First-principles data

Compound	Space group	Case	Method	Computed energy band gap [eV]	experiment
NiSO₄	Cmcm	-	B3LYP	4.70	-
TaCaO₂N	Pmc2₁	geometry: r2SCAN	QSGW with the vertex	3.30	TaCaO2N (perovskite, Pnma): optical gap 2.4 eV (powder, from absorption onset wavelength, diffuse reflectance)